Calculated properties

| compound | space group | system | functional | remark | result |
|---|---|---|---|---|---|
| Ti3Ag | P4/nmm | (100) surface, 7.2 Å film | GGA-PBEsol | doubtful: the cells may differ in a second way, such as a distortion that only some of them made, so their differences needn't come from the stated change | DOS within ~0.2 eV of E$_F$ 1.171 states/eV per atom |
| Fe$_8$Ta$_3$Mg | P3m1, no. 156 | neutral v$_\text{Fe}$ (site 2 of 4), 36 atoms per supercell, pure elements as reference | r²SCAN+rVV10 | doubtful: it includes the strain energy of another functional's geometry | E$_f$ 2.2 eV |
| GaInSe$_3$ | P2$_1$/m, no. 11 | sheet, 1 monolayer | HSE06+D3(BJ) | doubtful | valence band maximum below the vacuum level 6.3 eV |
| Tl$_2$YNaCl$_6$ | R$\bar{3}$, no. 148 | - | SOGGA | - | computed energy band gap 4.1 eV |
| W$_3$TaSe$_6$Te$_2$ | P3m1, no. 156 | As$_\text{Te}$ (next to 3 Ta), substituted fraction x = 1/6 | r²SCAN+D3(BJ) | - | energy of substitution 0.6 eV |
| Mg4ZnSe5 | R3m | (11-20) surface, 6.2 Å film | HSE06 | - | electron affinity 3.1 eV |
| WRb$_2$ClBr$_5$ | I4mm, no. 107 | - | WC | doubtful: a missing or small moment may come from starting with too little spin, or none | DOS within ~0.4 eV of E$_F$ 0.811 states/eV per atom |
| CuSrO$_2$ | Cmcm, no. 63 | Cd$_\text{Cu}$, substituted fraction x = 1/8 | optB88-vdW | - | DOS within ~0.4 eV of E$_F$ 0.216 states/eV per atom |